DFT results

LDA run on Pb3S2Se (P-3m1) finished: heat of formation = -0.67 eV/atom